{"formula": "Ti2CrMoAl12", "sg": "P4/mmm, no. 123", "xc": "r2SCAN", "net magnetization [μB/atom]": 0.1}
{"formula": "Sr2CoMnO5", "sg": "Ima2", "xc": "r2SCAN", "net magnetization [μB/atom]": 0.0}
{"formula": "Fe7Ni", "sg": "C2/m, no. 12", "case": "-2% isotropic strain within the (001) plane", "xc": "PBE", "net magnetization [μB/atom]": 2.0}
{"formula": "LiVNBr", "sg": "P-6m2", "case": "at 2 GPa", "xc": "PBE+D3(BJ)", "net magnetization [μB/atom]": 0.1}